DFT results

| Compound | Space group | Method | Result | experimental value |
|---|---|---|---|---|
| tetragonal Rb₂KIrO₆ | I4/m, tetragonal | r2SCAN meta-GGA | density 4.79 g/cc; atomization energy per atom 3.76 eV per atom | - |
| monoclinic CaLa₂FeO₆ | C2/m, monoclinic | r²SCAN+U | density 5.83 g/cc; signed distance to the hull of all other phases (positive above) 71 meV atom⁻¹ | - |
| monoclinic NaCrSi₂O₆ | C2/c, monoclinic | r²SCAN+U | density 3.59 g/cc; signed distance to the hull of all other phases (positive above) -37 meV atom⁻¹ | density = 3.6 g/cm³ (kosmochlor, given as specific gravity) |
| MoTeS | Pmma | r²SCAN+D4 | density 6.38 g/cc; signed distance to the hull of all other phases (positive above) 17 meV atom⁻¹ | - |
| hexagonal Ti₂AlB₂ | P-6m2, hexagonal | r2SCAN meta-GGA | density 3.99 g/cc; signed distance to the hull of all other phases (positive above) 17 meV atom⁻¹; atomization energy per atom 5.90 eV per atom; N(EF) 0.30 per eV per atom | - |
| RbCuCl3 | C2/c | r2SCAN meta-GGA | density 3.27 g/cc; signed distance to the hull of all other phases (positive above) -7 meV atom⁻¹; atomization energy per atom 3.08 eV per atom | - |
| cubic ScCo₃ | Pm-3m, cubic | r2SCAN meta-GGA | density 7.17 g/cc; signed distance to the hull of all other phases (positive above) 190 meV atom⁻¹; atomization energy per atom 4.57 eV per atom; N(EF) 0.63 per eV per atom | - |
| cubic Y₁₂Ga₇ | Im-3, cubic | r2SCAN meta-GGA | density 5.07 g/cc; signed distance to the hull of all other phases (positive above) 131 meV atom⁻¹; atomization energy per atom 4.12 eV per atom; N(EF) 0.70 per eV per atom | - |